{"compound": "Ruddlesden-Popper Ba2ZrO4", "space_group": "I4/mmm", "system": "As_O defect (next to 2 Zr), 1 in 20", "method": "r2SCAN+rVV10", "total magnetization of the cell [Bohr magnetons]": 1, "largest atomic spin magnetic moment [Bohr magnetons]": 0.452}
{"compound": "ZrGeSeTe3", "space_group": "Cmc21", "system": "sheet, 2 layers", "method": "r2SCAN+D3(BJ)-ATM", "ionisation energy [eV]": 4.95}
{"compound": "IrGa2O6(100) slab", "space_group": "Pnnm", "system": "9.0 Å film", "method": "r2SCAN+D3(BJ)", "surface formation energy [J m-2]": 1.04}
{"compound": "PtCu4Ni2", "space_group": "P-1", "method": "PET-OMat-S (machine-learned potential)", "VRH shear modulus G [GPa]": 61.56, "aggregate Young's modulus Y (VRH) [GPa]": 165.1, "maximum phonon frequency at Γ (simulation cell) [cm^-1]": 239.5, "mixing energy relative to PtNi6 and PtCu6 in the R-3 structure [meV/atom]": 14.86, "Poisson's ratio from the Hill-averaged bulk and shear moduli": 0.341, "longitudinal acoustic velocity (polycrystalline average) [km s⁻¹]": 4.788}
{"compound": "KGaPo2(101) slab", "space_group": "I4/mcm", "system": "5.5 Å film", "method": "r²SCAN", "calculated direct band gap [eV]": 1.859}
{"compound": "KOsOCl4", "system": "Ca_K defect in a sheet, 1 in 4", "method": "r²SCAN", "remark": "doubtful", "total magnetization of the cell [Bohr magnetons]": 1.662}
{"compound": "Zr4NiZn3", "space_group": "P4/mmm", "system": "Hg_Zn defect (site 2 of 2), 1 in 12", "method": "r²SCAN", "substitutional energy [eV]": 0.46}
{"compound": "SrMgSn(001) slab", "space_group": "Pnma", "system": "13.1 Å film", "method": "SevenNet-l3i5 (machine-learned potential)", "surface formation energy [J m-2]": 0.51}
{"compound": "Zr4NiCu", "space_group": "I422", "method": "HISS", "remark": "doubtful: the cell's symmetry or starting geometry may have kept it from a lower structure", "mean density of states in a window of roughly ±0.4 eV centred on E_F [states/eV per atom]": 0.772}
{"compound": "NiCuAl4", "space_group": "P-3m1", "system": "Va_Ni[0] defect, 24-atom cell", "method": "LDA", "mean density of states in a window of roughly ±0.4 eV centred on E_F [states/eV per atom]": 0.388}
{"compound": "AgAlSe2(101) slab", "space_group": "P42/m", "system": "17.2 Å film", "method": "r²SCAN", "ionisation energy [eV]": 6.11}
{"compound": "CuAlF6", "space_group": "R-3", "system": "Va_Cu[0] defect, 32-atom cell", "method": "r2SCAN+D3(BJ)", "total magnetization of the cell [Bohr magnetons]": 9, "largest atomic spin magnetic moment [Bohr magnetons]": 1.198}
{"compound": "InS", "space_group": "Pnnm", "system": "Rh substituting for S, 1 in 16", "method": "HSE", "substitutional energy [eV]": 2.83}
{"compound": "rock-salt HgS", "space_group": "Fm-3m", "method": "WC", "mean density of states in a window of roughly ±0.4 eV centred on E_F [states/eV per atom]": 0.405}
{"compound": "AgCu4Bi", "space_group": "F-43m", "system": "Mg substituting for Ag, 1 in 4", "method": "r²SCAN", "remark": "doubtful", "mean density of states in a window of roughly ±0.4 eV centred on E_F [states/eV per atom]": 0.242}
{"compound": "Bi2Sb4SeTe8", "space_group": "P3m1", "system": "Bi_Sb[0] defect (site 2 of 4), 45-atom cell, from the pure elements", "method": "HSE06+D3(BJ)", "remark": "doubtful: it includes the strain energy of another functional's geometry", "defect formation enthalpy ΔH_f [eV]": -0.53}